## low-density amorphous structure of InGaZnO4 at 5.24 grams per cubic centimetre, Zn atom (neighbours O at 1.89, 1.92, 2.00 and 2.01 Å; nearest metal Ga at 2.73 Å; 2.33 Å from the defect) at interstitial H (charge 0; as H on metal; nearest metals Zn at 1.7 Å, Zn at 2.3 Å, Zn at 2.9 Å, Ga at 3.1 Å and In at 3.4 Å)
HSE06 on r2SCAN geometries results
remark: a learned potential made the glass; the isotropic part lacks core polarization; this form is never the stable one in HSE06
isotropic part of the ⁶⁷Zn hyperfine interaction: -13.7 MHz
⁶⁷Zn HFC tensor principal value of least magnitude: -12.9 MHz
⁶⁷Zn hyperfine principal value (intermediate in magnitude): -13.4 MHz
largest-magnitude principal component of the zinc-67 hyperfine interaction: -14.8 MHz